DFT results

According to PBEsol, InGa3Al2N6 in C222 has a longitudinal sound velocity v_l (polycrystalline) of 7.520 km s⁻¹, a polycrystalline transverse sound velocity of 4.179 km s⁻¹ and an elastic-constant Debye temperature T_D of 610.9 K.